Ni [Fm$\bar{3}$m], in shear on (110) along [001], other stresses relaxed by DFT-PBEsol (remark: past the first instability in PBEsol) => cell magnetic moment M$_{tot}$ (1 atoms, 32.4% shear strain) 0.61 μ_B, cell magnetic moment M$_{tot}$ (1 atoms, 33.2% shear strain) 0.61 μ_B, cell magnetic moment M$_{tot}$ (1 atoms, 35% shear strain) 0.61 μ_B
Co [P6$_3$/mmc], in shear on (0001) along [1-100], other stresses relaxed by DFT-PBEsol => cell magnetic moment M$_{tot}$ (2 atoms, 0% shear strain) 3.14 μ_B, cell magnetic moment M$_{tot}$ (2 atoms, 1.4% shear strain) 3.14 μ_B, cell magnetic moment M$_{tot}$ (2 atoms, 3.5% shear strain) 3.15 μ_B, cell magnetic moment M$_{tot}$ (2 atoms, 7% shear strain) 3.15 μ_B, cell magnetic moment M$_{tot}$ (2 atoms, 8.8% shear strain) 3.16 μ_B, cell magnetic moment M$_{tot}$ (2 atoms, 9.4% shear strain) 3.17 μ_B